fluorine-passivated α-Al2O3(0001) with 10.2 fluorine atoms per nm², ligand transfer F* + Si(CH3)4 → CH3* + SiF(CH3)3, which hands CH3 to a top Al atom (originally bonded to 2 O and 2 F), 1.37 nm² surface cell by HSE06-D3(BJ)//r2SCAN+rVV10 (remark: not checked against measurements; the starting site has a lower form) -> adsorption energy of the reactant in the initial state, negative when bound -0.35 eV, energy change of reaction, separated reactants to products after desorption 0.01 eV, reaction energy from the separated reactants to the adsorbed products, before desorption -0.74 eV, ΔE_des of the gaseous product 0.75 eV
gallium arsenide (F-43m, No. 216), N solute atom at an As lattice site, coherent TB on (111),, rotational twin, 0 charge state, energy at its bulk site set to zero by HSE06 on r2SCAN geometries (VASP) (remark: not checked against measurements) -> site energy ΔE in a hexagonal (h) stacking environment, 1.2 Å from the centre of the planar defect towards the cation-terminated face 0.005 eV, site energy at 2.1 Å from the fault center toward the anion face (cubic stacking) 0.009 eV, E_seg (cubic stacking, 4.5 Å from the fault midplane toward the cation face) 0.004 eV
IGZO (P2/m, No. 10), Zn–Sn defect pair (Zn_Ga–Sn_In), Ga and Zn ordered in rows, charge +1, spin 1/2, on the In site with 6 O at a mean 2.19 Å, about Cs symmetry, nucleus: Ga with 5 O at 1.89 to 2.00 Å, 1.94 Å from the atom with the most spin by r2SCAN on HSE06 geometries -> ⁶⁹Ga quadrupole coupling constant 19.1 MHz, Voronoi spin population of the atom -0.009 electrons
reaction Al(C2H5)2* + TiCpCl3* → Al(C2H5)2Cl* + TiCpCl2* on Al-terminated Al3Ti(110) by harmonic transition-state theory on rev-vdW-DF2 (remark: this method missed its lab check on barriers) -> 300 °C reverse rate constant per site at unit coverages, log10(k/s⁻¹) 5.1
amorphous GaZnO_x (Ga/Zn = 1/2), Ga atom (neighbours O at 1.79, 1.84 and 1.86 Å; H at 1.65 Å; nearest metal Zn at 2.98 Å; 1.65 Å from the defect) at an O vacancy holding one H (charge +1; as H on metal; the missing O was bonded to 2 Ga and 1 Zn; nearest metals Ga at 1.8 Å, Zn at 1.9 Å, Zn at 2.5 Å, Ga at 3.2 Å and Zn at 3.6 Å) by LAK ΔSCF on r2SCAN geometries (remark: not checked against measurements; a learned potential made the glass; includes a lasting rearrangement of the glass; without the cell's charged background, about 0.2 eV higher per unit of positive charge) -> Ga 2p chemical shift in binding energy, referenced to the average of all Ga sites in the defect-free film -0.07 eV
monoclinic ZrO2 (P21/c), Ge on Zr's site, net spin 1 μB at charge +1 and 0 μB at charge 0 by HSE06 hybrid DFT -> mass-weighted lattice relaxation ΔQ between the +1 and 0 charge states 2.39 amu^½ Å, ΔR_max between charge states +1 and 0 0.12 Å
gaseous TiH⁺, triplet, cation of: titanium monohydride by ωB97X-D3(BJ) -> Ti Hirshfeld charge 1.13 e, H Hirshfeld charge -0.13 e, Hirshfeld spin population ρ_spin(Ti) 2.01, Hirshfeld spin population ρ_spin(H) -0.01
2H-molybdenum diselenide, N in an interstitial position by HSE06 hybrid DFT (remark: not converged with the cell's size; a lower state may be missing; this method missed its lab check) -> (+1/0) CTL above the VBM 0.20 eV, donor ionization energy (+1/0) 1.21 eV
clean Ru(0001) surface, reaction [C6H17N2Si]* + HfCpCl3 → Cl* + [C6H17N2Si]Hf(C5H5)Cl2* (HfCpCl3 = trichloro(cyclopentadienyl)hafnium) at a full inhibitor layer of bis(dimethylamino)dimethylsilane (bound by SiMe2(NMe2)2 → SiC6H17N2* + ½ H2; 1.9 per nm²), 1.57 nm² supercell, gas pressure 10 Pa by transition-state theory on optB88-vdW//r2SCAN+rVV10 (remark: not checked against measurements; from a constrained structure, not a true saddle; with estimated vibrations) -> base-10 logarithm of the unimolecular rate constant from the adsorbed state in s⁻¹ at 250 °C 0.7
gaseous InMe(NEt2)⁺, cation of: (diethylamido)(methyl)indium by ωB97M-V//ωB97X-D3(BJ) -> ground-state spin multiplicity (2S + 1) 1
c-indium oxide, Ir incorporated on the In sublattice, 8a site, CN = 6 (O), d_avg = 2.18 Å by G₀W₀@r2SCAN + r2SCAN relaxation energies (remark: a lower state may be missing; spin-orbit coupling matters here, and is left out; less sure for a partly filled d or f shell; the host's gap may be too narrow; a doubtful quasiparticle; not converged with the cell's size; not checked against measurements) -> (+1/0) CTL above the VBM 2.36 eV
Bi_i in CDO (SiCOH), CH3/Si = 2/3, charge state 0, ground-state site in each structural model, averaged over models by r2SCAN meta-GGA (remark: the glass is a bond-switching model) -> Bi Bader charge 0.31 e, N↑ − N↓ 2 Bohr magnetons
reaction MoH2Cp2* → MoH2(Cp)* + (Cp)* on Si-terminated tetragonal MoSi2(112) by harmonic transition-state theory on r2SCAN+rVV10//rev-vdW-DF2 (remark: the same calculation in rev-vdW-DF2 missed its lab check on barriers; DFT didn't follow the whole path) -> log₁₀ of the forward rate constant k_f (s⁻¹) at 200 °C 0.2, log₁₀ of the forward rate constant k_f (s⁻¹) at 300 °C 2.4, log₁₀ of the forward rate constant k_f (s⁻¹) at 400 °C 4.0, base-10 logarithm of the reactive sticking coefficient at 300 °C -2.8
CH3NHCH(ads) → CH3NHC(ads) + H(ads) on the Co(0001) surface by harmonic transition-state theory on r2SCAN+rVV10//rev-vdW-DF2 (remark: the same calculation in rev-vdW-DF2 missed its lab check on barriers) -> log₁₀ of the forward rate constant k_f (s⁻¹) at 200 °C 12.2, log₁₀ of the forward rate constant k_f (s⁻¹) at 300 °C 12.5, log₁₀ of the forward rate constant k_f (s⁻¹) at 400 °C 12.8, 300 °C reverse rate constant per site at unit coverages, log10(k/s⁻¹) 6.9
molybdenum (Im-3m, No. 229), cleavage fracture on (110) planes, fracture between adjacent planes of atoms initially 2.23 Å apart by r2SCAN meta-GGA -> decohesion energy without relaxation at a separation of 1.4 Å beyond the equilibrium interplanar spacing 4.307 J m⁻², decohesion energy without relaxation at a separation of 1.9 Å beyond the equilibrium interplanar spacing 5.210 J m⁻², decohesion energy without relaxation at a separation of 2.6 Å beyond the equilibrium interplanar spacing 5.824 J m⁻², decohesion energy without relaxation at a separation of 3.6 Å beyond the equilibrium interplanar spacing 6.109 J m⁻², ideal work of separation (rigid, fully separated) 6.197 J m⁻²
quartz (silica) (P3221, No. 154), S–As defect pair (S_O–As_Si), charge -1, atom: As with 3 O at 1.82 to 1.99 Å and 1 S at 2.28 Å, part of the defect by r2SCAN ΔSCF (remark: such values missed their lab check) -> As 3d core-level binding energy shift relative to substitutional As on the Si site in charge state +1 -5.18 eV, initial-state As 3d binding-energy shift with respect to the As_Si defect with charge +1 -5.21 eV, As 3d XPS shift due to final-state effects (referenced to arsenic substituting for silicon in the +1 charge state) 0.03 eV
RhCp(CO)2 adsorbed on Rh(111) by optB88-vdW//rev-vdW-DF2 (remark: the same calculation in rev-vdW-DF2 missed its lab check on binding energies) -> harmonic Gibbs free energy of adsorption at 10 Pa and 200 °C -1.78 eV, harmonic Gibbs free energy of adsorption at 10 Pa and 300 °C -1.49 eV, harmonic Gibbs free energy of adsorption at 10 Pa and 400 °C -1.21 eV
gas-phase DEA reaction MoCl(CO) + e⁻ → Mo(CO) + Cl⁻ by ωB97M-V//ωB97X-D3(BJ) (remark: not checked against measurements) -> reaction threshold energy from thermochemistry at 0 K 1.32 eV
interstitial Ru in amorphous Ta4N, optimized from starting points in the largest free-volume pockets, avg. over sites by r2SCAN meta-GGA (remark: a learned potential made the glass) -> QTAIM charge of Ru at the saddle point of the hop with the smallest migration barrier -1.34 e, Bader volume of Ru at the saddle point of the lowest-barrier hop 20.0 Å3, magnetic moment of Ru at the saddle point of the lowest-barrier hop 0.0 Bohr magnetons, d_NN(Ru) at the saddle point of the lowest-barrier hop 2.37 Å
macedonite (lead titanate), W incorporated on the Pb sublattice by G₀W₀@r2SCAN + r2SCAN relaxation energies (remark: spin-orbit coupling matters here, and is left out; less sure for a partly filled d or f shell; the host's gap is unsure; not converged with the cell's size; not checked against measurements) -> (+4/+3) CTL above the VBM 1.26 eV
a-InGaZnO (In:Ga:Zn = 1:2:1), O atom (bonded to 3 In and 1 Zn; 3.17 Å from the defect) at an O vacancy holding one H (charge -1; as H on metal; the missing O was bonded to 3 In and 1 Ga; nearest metals Ga at 2.3 Å, In at 2.3 Å, In at 2.4 Å, In at 2.5 Å and Zn at 3.1 Å) by r2SCAN meta-GGA (remark: such values missed their lab check; a learned potential made the glass; it may ionize in a larger cell; metals trap two of the electrons, and in HSE06 such forms are almost never as stable as charge +1; includes a lasting rearrangement of the glass; the sign means little, as η is near 1) -> C_Q(¹⁷O) -2.22 MHz, asymmetry η_Q of the quadrupole coupling tensor 0.96
sp²-bonded a-BN, one Kr atom by PBE0-D3(BJ) on r2SCAN+rVV10 geometries (remark: not checked against measurements; the glass is a bond-switching model) -> 5-cell median of the bottleneck energy on the easiest permeation path through the glass, relative to the permeant in vacuum 4.63 eV, median percolation barrier for diffusion through 5 glass cells, each measured from its deepest site 4.83 eV
gaseous (hexafluoroacetylacetonato)(vinyltrimethylsilane)copper (Cu(hfac)(vtms)), Si atom (bonded to 4 C), isolated molecule by r2SCAN+rVV10 -> smallest bond length d(Si–C) 1.86 Å, d_max(Si–C) 1.88 Å
1st TS for Si-Ge cleavage with NH2O⁻(aq) as the etching species and the Si(GeH3)(OH)2-GeH3 cluster standing in for SiGe, 3 further explicit waters, etchant at 1 mol/L, associative path; at this point: Si-O forms and H transfer by ωB97M-V/SMD//B3LYP-D4 -> WBI of the Si–Ge bond to the leaving group 0.90, IAO charge on the central Si atom 1.15 e, q_IAO(leaving Ge) 0.15 e, Wiberg bond index (WBI) for the incipient Si–O bond 0.17